First-principles data

Crystal & Symmetry & System & Theory & Vacuum work function [eV] \\
\hline
Ti-Ta-W compound TiTa$_2$W$_3$ & P2/m, no. 10 & (100) surface, 5.6 Å thick & DFT-PBEsol & 3.93 \\
Hf$_3$C$_2$N & I4/mmm, no. 139 & (110) surface, 6.9 Å thick & DFT-PBEsol & 3.26 \\